{"compound": "Ba1 P1 Pd1", "space_group": "P213, cubic", "system": "S_{P} defect, substituted fraction x = 1/16", "method": "GGA-PBEsol", "energy of substitution [eV]": -0.56}
{"compound": "Cr3Si-type Nb3Pt", "system": "W_{Pt} defect, substituted fraction x = 1/8", "method": "r²SCAN", "energy of substitution [eV]": 1.13}
{"compound": "O6 Pb2 Ti1 Zr1", "space_group": "R3m, rhombohedral", "system": "In_{Pb} defect (site 2 of 2), substituted fraction x = 1/8", "method": "MACE-MPA-0 (machine-learned potential)", "energy of substitution [eV]": 1.05}
{"compound": "As2 Hf1 Mn1", "space_group": "P-3m1, trigonal", "system": "Si_{As} defect (next to 3 Hf and 3 Mn), substituted fraction x = 1/16", "method": "GGA-PBEsol", "energy of substitution [eV]": 0.71}